First-principles data

bare amorphous InGaZnO4, etch step *GaBr2 + HBr(g) → *GaBr2-Br + H (on 1 Br) (HBr splitting its H-Br bond; once the site has reacted with 2 HBr), at a site with one Ga that starts bonded to O at 1.86, O at 1.96, O at 2.01, O at 2.03 and Br at 2.36 Å, 1.16 nm² cell
functional: r2SCAN+rVV10
remark: one patch of a glass that a learned potential made; the reference surface relaxed to a lower form; the site starts with other ligands than the equation's
product Ga-Br bond length (new bond): 2.43 Å